{"formula": "RbNbSe2", "sg": "P6_3/mmc", "xc": "HSE", "net magnetic moment μ [μ_B/atom]": 0.00}
{"formula": "wurtzite magnesium telluride", "xc": "r2SCAN+rVV10", "mean refractive index change per unit pressure [10⁻³ per GPa]": 3.81, "maximum stress-optic coefficient [per TPa]": 16.1, "maximum acousto-optical figure of merit n⁶p²/(ρv³) for longitudinal sound waves [10⁻¹⁵ s³/kg]": 1.70, "highest value of the Brillouin figure n⁷p²/(ρv) [10⁻⁹ m² s/kg]": 56.6}